Simulation summary

SbP3O9 (C2221) by r2SCAN => gap slope with pressure -47.5 meV/GPa, theoretical gap slope with log volume 2.13 eV, theoretical least direct gap slope with log volume 1.36 eV, hydrostatic bulk modulus 44.7 GPa
Cd2MgO3 (P-3m1) by r2SCAN => gap slope with pressure 20.2 meV/GPa, theoretical gap slope with log volume -3.05 eV, theoretical least direct gap slope with log volume -3.47 eV, hydrostatic bulk modulus 151 GPa
zincblende copper(I) chloride by r2SCAN => gap slope with pressure 37.6 meV/GPa, theoretical gap slope with log volume -2.14 eV, theoretical least direct gap slope with log volume -2.14 eV, hydrostatic bulk modulus 57.0 GPa [measured: pressure slope of the gap = 18 meV/GPa, bulk modulus = 39.3 GPa (sphalerite)]
Ba2WN3 (P-1) by r2SCAN => gap slope with pressure -3.9 meV/GPa, theoretical gap slope with log volume 0.30 eV, theoretical least direct gap slope with log volume 0.34 eV, hydrostatic bulk modulus 77.2 GPa
barium bromophosphate (P63/m) by r2SCAN => gap slope with pressure 64.0 meV/GPa, theoretical gap slope with log volume -4.09 eV, theoretical least direct gap slope with log volume -4.28 eV, hydrostatic bulk modulus 64.0 GPa
RhInZnO4 (Imma) by r2SCAN => gap slope with pressure 11.2 meV/GPa, theoretical gap slope with log volume -1.94 eV, theoretical least direct gap slope with log volume -1.94 eV, hydrostatic bulk modulus 173 GPa
PtCaTeO6 (P312) by r2SCAN => gap slope with pressure 14.6 meV/GPa, theoretical gap slope with log volume -1.50 eV, theoretical least direct gap slope with log volume -1.59 eV, hydrostatic bulk modulus 102 GPa
TaCrCa2O6 (P21/m) by r2SCAN+U => gap slope with pressure -2.7 meV/GPa, theoretical gap slope with log volume 0.49 eV, log moment slope with log volume 0.21, hydrostatic bulk modulus 181 GPa
Pd3Sr2O8 (R-3m) by r2SCAN => gap slope with pressure -3.8 meV/GPa, theoretical gap slope with log volume 0.45 eV, theoretical least direct gap slope with log volume -0.07 eV, hydrostatic bulk modulus 119 GPa
Co(SCN)2 (C2/m) by r2SCAN+rVV10 => gap slope with pressure -0.5 meV/GPa, theoretical gap slope with log volume 0.01 eV, theoretical least direct gap slope with log volume 0.01 eV, log moment slope with log volume 0.12, hydrostatic bulk modulus 24.5 GPa
Ba3SiO (Pnma) by r2SCAN+rVV10 => gap slope with pressure -36.8 meV/GPa, theoretical gap slope with log volume 1.57 eV, hydrostatic bulk modulus 42.7 GPa
Ba4TiRu3O12 (R-3m) by r2SCAN => gap slope with pressure -11.3 meV/GPa, theoretical gap slope with log volume 1.50 eV, theoretical least direct gap slope with log volume 1.00 eV, log moment slope with log volume 0.68, hydrostatic bulk modulus 133 GPa
CoSiF6·6H2O (P-1) by r2SCAN+U+rVV10 => gap slope with pressure -16.9 meV/GPa, theoretical gap slope with log volume 0.31 eV, theoretical least direct gap slope with log volume 0.29 eV, log moment slope with log volume 0.00, hydrostatic bulk modulus 18.3 GPa
PdSi64 (R-3m) by r2SCAN => gap slope with pressure -15.0 meV/GPa, theoretical gap slope with log volume 1.46 eV, hydrostatic bulk modulus 97.0 GPa
RuMg2Ag3O6 (C2/m) by r2SCAN => gap slope with pressure -6.0 meV/GPa, theoretical gap slope with log volume 0.73 eV, theoretical least direct gap slope with log volume 0.74 eV, log moment slope with log volume 0.06, hydrostatic bulk modulus 123 GPa
AgSbSO2F6 (P21/c) by r2SCAN => gap slope with pressure -108 meV/GPa, theoretical gap slope with log volume 2.06 eV, theoretical least direct gap slope with log volume 2.06 eV, hydrostatic bulk modulus 19.1 GPa
MgEu2H6 (P-3m1) by r2SCAN => gap slope with pressure -16.7 meV/GPa, theoretical gap slope with log volume 0.87 eV, theoretical least direct gap slope with log volume 2.61 eV, log moment slope with log volume 0.00, hydrostatic bulk modulus 52.0 GPa
tetragonal scheelite bismuth vanadate (I41/a) by r2SCAN => gap slope with pressure -25.1 meV/GPa, theoretical gap slope with log volume 3.49 eV, theoretical least direct gap slope with log volume 2.96 eV, hydrostatic bulk modulus 139 GPa [measured: BiVO4 (C2/c): bulk modulus = 150 GPa]
IrCu6O8Br (Fm-3m) by r2SCAN => gap slope with pressure 1.1 meV/GPa, theoretical gap slope with log volume -0.19 eV, theoretical least direct gap slope with log volume -0.21 eV, log moment slope with log volume 0.20, hydrostatic bulk modulus 175 GPa
OsOCl2 (Immm) by r2SCAN+rVV10 => gap slope with pressure -18.9 meV/GPa, theoretical gap slope with log volume 0.57 eV, theoretical least direct gap slope with log volume 0.52 eV, log moment slope with log volume 0.27, hydrostatic bulk modulus 30.3 GPa
CaCu2F9 (P321) by r2SCAN => gap slope with pressure -25.6 meV/GPa, theoretical gap slope with log volume 0.72 eV, theoretical least direct gap slope with log volume 0.79 eV, log moment slope with log volume -0.08, hydrostatic bulk modulus 28.0 GPa
Eu3V2O8 (C2) by r2SCAN => gap slope with pressure -1.3 meV/GPa, theoretical gap slope with log volume 0.13 eV, theoretical least direct gap slope with log volume 0.07 eV, log moment slope with log volume 0.00, hydrostatic bulk modulus 96.5 GPa
C8H8N2O2S4Zn (P-1) by r2SCAN+rVV10 => gap slope with pressure -72.3 meV/GPa, theoretical gap slope with log volume 0.84 eV, hydrostatic bulk modulus 11.7 GPa
MnBi2F12 (P1) by r2SCAN+U => gap slope with pressure -88.0 meV/GPa, theoretical gap slope with log volume 2.09 eV, theoretical least direct gap slope with log volume 2.01 eV, log moment slope with log volume 0.02, hydrostatic bulk modulus 23.7 GPa
C14H18O3 (P1) by r2SCAN+rVV10 => gap slope with pressure -95.3 meV/GPa, theoretical gap slope with log volume 0.98 eV, theoretical least direct gap slope with log volume 1.05 eV, hydrostatic bulk modulus 10.3 GPa
YTlS2 (R-3m) by r2SCAN+rVV10 => gap slope with pressure -14.3 meV/GPa, theoretical gap slope with log volume 0.75 eV, hydrostatic bulk modulus 52.5 GPa
IrCoCa2O6 (P21/c) by r2SCAN+U => gap slope with pressure -10.5 meV/GPa, theoretical gap slope with log volume 1.58 eV, theoretical least direct gap slope with log volume 1.61 eV, log moment slope with log volume 0.27, hydrostatic bulk modulus 151 GPa
Bi2SnS4 (C2/m) by r2SCAN+rVV10 => gap slope with pressure -39.0 meV/GPa, theoretical gap slope with log volume 1.54 eV, theoretical least direct gap slope with log volume 3.13 eV, hydrostatic bulk modulus 39.6 GPa
C14H12Br2N2Pb (C2/c) by r2SCAN+rVV10 => gap slope with pressure -53.2 meV/GPa, theoretical gap slope with log volume 0.70 eV, theoretical least direct gap slope with log volume 0.68 eV, hydrostatic bulk modulus 13.1 GPa
V4CrCuO12 (C2) by r2SCAN+U => gap slope with pressure -14.1 meV/GPa, theoretical gap slope with log volume 1.03 eV, theoretical least direct gap slope with log volume 0.34 eV, log moment slope with log volume -0.13, hydrostatic bulk modulus 73.4 GPa
In2SbP (P-4m2) by r2SCAN+rVV10 => gap slope with pressure 67.2 meV/GPa, theoretical gap slope with log volume -3.76 eV, theoretical least direct gap slope with log volume -3.76 eV, hydrostatic bulk modulus 56.0 GPa
MnPO4 (Pnma) by r2SCAN+U => gap slope with pressure -19.4 meV/GPa, theoretical gap slope with log volume 0.94 eV, theoretical least direct gap slope with log volume 0.91 eV, log moment slope with log volume 0.18, hydrostatic bulk modulus 48.5 GPa